Simulation summary

HSE06 predicts that LuWN3 in Pna21 has a calculated smallest direct gap of 2.22 eV. DD-r²SCANH with spin-orbit coupling predicts that Pb2CdO2Br2 in C2/m, monoclinic has an energy by which the lowest direct gap exceeds the band gap with the DD-r2SCANH functional of 0.19 eV. HSE06 predicts that NaBeAsO4 in Pc, monoclinic has a calculated smallest direct gap of 6.48 eV. HSE06 predicts that LiTl2CuS2 in P-4m2, tetragonal has a calculated smallest direct gap of 1.14 eV. an optimally tuned hybrid (PBE-based) gives ilmenite NaSbO3 a tuned short-range Hartree–Fock exchange fraction of 25.5 % and a Wannier spread Ω of the orbital used for tuning of 0.89 Å². PBE gives LiPuPt in P63/mmc a magnetic moment per atom of 0.00 μ_B/atom. r2SCAN gives MoTc in Pm-3m, cubic a magnetic moment per atom of 0.00 μ_B/atom. PBE gives KSnP in P63mc a density ρ of 3.41 g cm⁻³, a ΔE vs. competing phases of 16 meV atom⁻¹ and an E_coh of 2.87 eV atom⁻¹. r2SCAN gives K2LiAlAs2 in Ibam a density ρ of 2.92 g cm⁻³ and an E_coh of 2.91 eV atom⁻¹. an independent-particle absorption spectrum (r²SCAN, shifted to HSE06's gap) gives LiBaAsP6 in P21/m, monoclinic (gap: HSE06, wavelength: 589, thickness: 500) a calculated absorption onset offset E_onset − Eg of 0.21 eV, a variation of the optical absorption onset with polarisation of 0.09 eV, an α at λ = 589 nm of 0.00 per μm, a theoretical maximum solar cell efficiency for a film 500 nm thick of 12.9 %, a refractive index at 589 nm of 3.13 and a double refraction for 589 nm light of 0.171. DD-r²SCANH with spin-orbit coupling predicts that Ag2VO4 in C2/m, monoclinic has an energy by which the lowest direct gap exceeds the band gap with the DD-r2SCANH functional of 0.15 eV. r2SCAN gives BaZn6Al2 in R-3m, rhombohedral a formation enthalpy of -0.14 eV atom⁻¹. r²SCAN+U gives Cu3Co3O8 in P-4m2 an average volume per atom of 9.7 Å³ per atom. r²SCAN+D4 with independent particles and HSE06's gap, where absorption reaches 1 per μm predicts that La2SeS2 in Pnma, orthorhombic (gap: HSE06, wavelength: 589, thickness: 500) has an optical absorption edge taken at α = 1 μm⁻¹ of 2.31 eV. HSE06 gives Na2AgCd2O2F3 in I4mm, tetragonal a calculated band gap of 1.20 eV. r²SCAN+U predicts that BiCr2O6 in P-31m, trigonal has a largest site-resolved magnetic moment of 1.69 μ_B, a magnetic polarization J of 0.34 T, an absolute spin polarisation at the Fermi level of 93 % and an energy of the lowest non-ferromagnetic order relative to the ferromagnetic state of 25 meV per magnetic atom. r2SCAN gives ZrRu3C in Pm-3m a formation enthalpy of -0.37 eV atom⁻¹. PBEsol+DMFT at 600 K predicts that SrMn2O4 in C2221, orthorhombic (double counting: following, kelvin: 600) has a magnetic-ion contribution to the states at the poorer edge of the DMFT gap (0 if there is no gap or a wide band sets it) of 62 %. r2SCAN predicts that PdF2 in P-31m, trigonal has a modulus of elasticity in shear of 23.9 GPa and a Young's modulus (Y) of 66 GPa. r2SCAN predicts that CaZnPb in P63/mmc, hexagonal has a magnetic moment per atom of 0.00 μ_B/atom. r2SCAN gives KCd in P63/mmc, hexagonal an average volume per atom of 35.9 Å³ per atom. r²SCAN+D4 gives Th2SbON in I-4m2, tetragonal a magnetic moment per atom of 0.00 μ_B/atom. DD-r²SCANH with spin-orbit coupling gives Hg4SeF6 in Fd-3m, cubic a calculated band gap of 2.93 eV. PBE+U gives Ca2Ni5O8 in Immm, orthorhombic a magnetic moment per atom of 0.13 μ_B/atom. r²SCAN+rVV10 predicts that RbAuTe in Pmma has a density ρ of 6.41 g cm⁻³, a ΔE vs. competing phases of -52 meV atom⁻¹ and an E_coh of 3.12 eV atom⁻¹. PBE predicts that HfNb2O7 in P63/mmc has a formation enthalpy of -2.90 eV atom⁻¹. r2SCAN gives KBaPdAs in Pnma, orthorhombic a calculated band gap of 0.37 eV. r²SCAN+rVV10 predicts that HgCl in P-1 has a formation enthalpy of -0.72 eV atom⁻¹. As measured, Hg2Cl2 (I4/mmm) has a formation enthalpy of -265 kJ/mol, or -0.687 eV/atom (298 K). r2SCAN predicts that Re3Be2Si4 in Fddd, orthorhombic has a density ρ of 10.49 g cm⁻³, an E_coh of 5.80 eV atom⁻¹ and a Fermi-level density of states of 0.60 per eV per atom. PBE0 predicts that KSbF6 in F-43m, cubic has a formation enthalpy of -2.62 eV atom⁻¹. r2SCAN gives Cu9O8 in Pmmm, orthorhombic a magnetic moment per atom of 0.00 μ_B/atom. r²SCAN+rVV10 gives TlAlCrF7 in Cmcm a modulus of elasticity in shear of 35.4 GPa and a Young's modulus (Y) of 87.3 GPa.